Compound  System  Method  Remark  Electronic energy of reaction [eV]  ΔG at 200 °C with each gas at 1 bar [eV]  ΔG at 300 °C with each gas at 1 bar [eV]  ΔG at 400 °C with each gas at 1 bar [eV]
reaction Mo((CH3)3CN)2Cl2(g) + 2/3 NH3(g) → Mo(s) + 2 CH3C(CH2)CH3(g) + H2(g) + 4/3 N2(g) + 2 HCl(g)  -  optB88-vdW//rev-vdW-DF2  this method missed its lab check, putting depositions too far uphill  3.62  -0.21  -0.88  -1.55
reaction Rh(MeCp)(chd)(g) + 5/4 HCHO(g) → Rh(s) + 2 C6H6(g) + 5/4 CO(g) + 11/4 H2(g)  chd: 1,3-cyclohexadiene  r2SCAN+rVV10//rev-vdW-DF2  this method missed its lab check, putting depositions too far uphill  0.44  -2.39  -2.87  -3.35
reaction Ru(C2H5)Cp(CO)2(g) + 8 O2(g) → Ru(s) + 9 CO2(g) + 5 H2(g)  -  rev-vdW-DF2  this method missed its lab check, putting depositions too far uphill  -32.15  -35.33  -35.85  -36.39
the reaction Mo(PF3)6(g) + 2 SiH2I2(g) → MoSi2(s) + 6 PF3(g) + 4 HI(g)  -  rev-vdW-DF2  this method missed its lab check, putting depositions too far uphill  3.91  -1.67  -2.71  -3.73
reaction Ir(MeCp)(chd)(g) + 6 N2H4(g) → Ir(s) + 12 HCN(g) + 27/2 H2(g)  chd: 1,3-cyclohexadiene  RPBE//rev-vdW-DF2  this method missed its lab check, putting depositions too far uphill  11.31  -4.96  -7.57  -10.22